HfS2, Nb substituting for Hf in a sheet, 1 in 16 / DFT-HSE06 / total spin magnetic moment of the cell 1 Bohr magnetons / maximum local spin moment 0.536 Bohr magnetons
NbIr (space group Pmma), Mo-for-Nb substitution (site 2 of 2), 1 in 12 / DFT-PBEsol / substitutional energy 0.37 eV
HgSbTeI (space group Cm), (010) slab, 4.2 Å film / HISS / conduction band minimum below the vacuum level 3.25 eV
Sr3ScFe2O9 (space group P-3m1), Ba substituting for Sr (site 2 of 2), 1 in 9 / DFT-PBEsol (remark: doubtful) / substitutional energy 0.29 eV
Ba2ZnAsSb (space group P21/m), (010) surface, 11.5 Å film / vdW-DF3-opt2 (remark: doubtful: it includes the strain energy of another functional's geometry) / surface energy γ 0.70 J m⁻²
NaCl-type neptunium monotelluride, Ta-for-Np substitution, 1 in 16 / BEEF-vdW / DOS near E$_{F}$ (about ±0.4 eV) 2.202 states/eV per atom / spin polarization near E$_{F}$ 81.48 % / total spin magnetic moment of the cell 66.77 Bohr magnetons / maximum local spin moment 4.246 Bohr magnetons
Zr$_{8}$C$_{3}$N$_{2}$ (space group C2/m) / DFT-r2SCAN / minimum interatomic distance 2.251 angstrom
Hg$_{2}$Zn$_{3}$S$_{3}$Te$_{2}$ (space group Cm) / PET-OMat-S (machine-learned potential) / cell volume per atom 26.2 Å³ per atom